First-principles data

H-terminated Si(110) (apart from the reaction site), band of the symmetric Si-H stretch of SiH3 bonded to Si (one mode per cell) at the reacting site before the step Si2H5* → SiH* + SiH4(g) (at two bonded surface atoms (Si-Si2H5 and Si-H)), 1.3 nm² surface cell | PBEsol | mean length of the bonds involved in the stretch: 1.500 Å
β-Si3N4, antisite silicon on the nitrogen sublattice (SiN), charge +2, spin 1/2, on the N site with 3 Si at a mean 1.73 Å, about C1 symmetry, nucleus: Si with 4 N at 1.71 to 1.87 Å, 2.91 Å from the atom with the most spin | DD-PBE0 on HSE06 geometries (remark: the isotropic part lacks core polarization) | isotropic hyperfine interaction with the ²⁹Si nucleus: -11.4 MHz | ²⁹Si anisotropic HFCC A_aniso (A∥ = A_iso + 2A_aniso): -1.01 MHz
gaseous Al(CH2tBu)Cl, name: chloro(neopentyl)aluminium | ωB97M-V//ωB97X-D3(BJ) (remark: not checked against measurements) | ionization energy (adiabatic): 6.26 eV
bare Ru(0001), hexafluoroacetylacetone (enol) adsorbed, 1.01 nm² cell | RPBE//r2SCAN+rVV10 (remark: not checked against measurements) | adsorption energy of the intact molecule, negative when bound: 0.00 eV